DFT results

Q: What does r²SCAN give for the titanium gold boride TiAuB (space group No. 63)?
A: The incompressibility is 199 GPa.

Q: What does r²SCAN+rVV10 give for the strontium bismuth antimonide Sr<sub>6</sub>Bi<sub>3</sub>Sb (space group No. 14)?
A: The ΔE(VB1–VB2) is 0.00 eV.